Computed values

Crystal  Symmetry  Case  Functional  Result
Ag2Cd  R-3m  -  DFT-r2SCAN  resistivity times mean free path, ρλ (along c) 9.930 10⁻¹⁶ Ω m²
Cu3Ga2  R-3m  -  DFT-PBEsol  resistivity times mean free path, ρλ (along c) 13.86 10⁻¹⁶ Ω m²
B2 IrAl  -  biaxial ε∥ = -1%, (001) plane  DFT-r2SCAN  resistivity times mean free path, ρλ (along c) 16.91 10⁻¹⁶ Ω m²; energy relative to the unstrained cell 3.559 meV/atom; mean in-plane stress, positive in tension -3.201 GPa
LaRu2Si2  I4/mmm  -  DFT-PBEsol  resistivity times mean free path, ρλ (along c) 9.053 10⁻¹⁶ Ω m²
NiAs-type TiAs  P63/mmc  -  DFT-r2SCAN  resistivity times mean free path, ρλ (along c) 9.173 10⁻¹⁶ Ω m²
Ru5Rh  R32  -  DFT-PBEsol  resistivity times mean free path, ρλ (along c) 4.371 10⁻¹⁶ Ω m²
Pt2Al3  P-3m1  +0.5% [0001] uniaxial strain  DFT-PBEsol  resistivity times mean free path, ρλ (along c) 27.37 10⁻¹⁶ Ω m²; energy relative to the unstrained cell 0.312 meV/atom; uniaxial stress, positive in tension 1.270 GPa
TaNbMoC2  R3m  at the lattice parameters of TaVMoC2  DFT-PBEsol  resistivity times mean free path, ρλ (along c) 7.215 10⁻¹⁶ Ω m²
hcp Re  P63/mmc  -  vdW-DF-C09  resistivity times mean free path, ρλ (along c) 4.422 10⁻¹⁶ Ω m²
Be  P63/mmc  +1.2% uniaxial strain along [0001]  optB88-vdW  resistivity times mean free path, ρλ (along c) 26.39 10⁻¹⁶ Ω m²; energy relative to the unstrained cell 1.276 meV/atom; uniaxial stress, positive in tension 4.426 GPa
TaWSi4  P4/mmm  -  DFT-r2SCAN  resistivity times mean free path, ρλ (along c) 63.61 10⁻¹⁶ Ω m²
TaVSi  P3m1  -  DFT-r2SCAN  resistivity times mean free path, ρλ (along c) 17.77 10⁻¹⁶ Ω m²
Li3In2  R-3m  -  DFT-r2SCAN  resistivity times mean free path, ρλ (along c) 22.24 10⁻¹⁶ Ω m²
NbSiAs  P4/nmm  -  DFT-r2SCAN  resistivity times mean free path, ρλ (along c) 60.67 10⁻¹⁶ Ω m²
Ti2HfC3  I4/mmm  -  DFT-PBEsol  resistivity times mean free path, ρλ (along c) 31.30 10⁻¹⁶ Ω m²; Poisson's ratio (Hill average) 0.207; longitudinal speed of sound in a polycrystal 7.926 km/s; transverse speed of sound in a polycrystal 4.819 km/s; elastic Debye temperature 718.2 K
Pd2BC2  I4/mmm  -  DFT-PBEsol  resistivity times mean free path, ρλ (along c) 16.30 10⁻¹⁶ Ω m²
YPt5  P6/mmm  -  DFT-PBEsol  resistivity times mean free path, ρλ (along c) 6.551 10⁻¹⁶ Ω m²
Sc2PC2  I4/mmm  on the lattice of Sc2BC2  DFT-r2SCAN  resistivity times mean free path, ρλ (along c) 8.378 10⁻¹⁶ Ω m²
LiMg2P2  I4/mmm  -  DFT-r2SCAN  resistivity times mean free path, ρλ (along c) 17.50 10⁻¹⁶ Ω m²
TaNb2CN2  P3m1  -  DFT-r2SCAN  resistivity times mean free path, ρλ (along c) 59.35 10⁻¹⁶ Ω m²
BaAg2As2  I4/mmm  on the lattice of BaPd2As2  DFT-r2SCAN  resistivity times mean free path, ρλ (along c) 30.68 10⁻¹⁶ Ω m²
tantalum monophosphide  P63/mmc  -  DFT-PBEsol  resistivity times mean free path, ρλ (along c) 19.77 10⁻¹⁶ Ω m²
LaRhGe3  I4mm  -  DFT-r2SCAN  resistivity times mean free path, ρλ (along c) 18.08 10⁻¹⁶ Ω m²
ε-tantalum mononitride  P-62m  external pressure of 3 GPa  DFT-r2SCAN  resistivity times mean free path, ρλ (along c) 39.08 10⁻¹⁶ Ω m²
hcp titanium  -  external pressure of 12 GPa  RPBE  resistivity times mean free path, ρλ (along c) 9.443 10⁻¹⁶ Ω m²
B11 TiAg  -  biaxial ε∥ = -1.5%, (001) plane  DFT-r2SCAN  resistivity times mean free path, ρλ (along c) 17.23 10⁻¹⁶ Ω m²; mean in-plane stress, positive in tension -2.425 GPa
cubic Laves phase HfW2  -  +0.5% [111] uniaxial strain  DFT-PBEsol  resistivity times mean free path, ρλ (along c) 14.66 10⁻¹⁶ Ω m²; energy relative to the unstrained cell 0.386 meV/atom; uniaxial stress, positive in tension 1.383 GPa
BaAlGe  I41md  -  DFT-PBEsol  resistivity times mean free path, ρλ (along c) 23.72 10⁻¹⁶ Ω m²
CsCl-type MgPd  Pm-3m  biaxial ε∥ = +1%, (001) plane  DFT-PBEsol  resistivity times mean free path, ρλ (along c) 14.37 10⁻¹⁶ Ω m²; mean in-plane stress, positive in tension -1.675 GPa
rock-salt hafnium monocarbide  -  +3% axial strain along [001] at fixed cross-section  DFT-PBE  resistivity times mean free path, ρλ (along c) 26.80 10⁻¹⁶ Ω m²; energy relative to the unstrained cell 15.84 meV/atom; uniaxial stress, positive in tension 12.86 GPa
LiMg  P4/mmm  (1,1) superlattice  LDA (VWN)  resistivity times mean free path, ρλ (along c) 9.661 10⁻¹⁶ Ω m²
ThCr2Si2-type BaNi2As2  -  -  DFT-r2SCAN  resistivity times mean free path, ρλ (along c) 27.15 10⁻¹⁶ Ω m²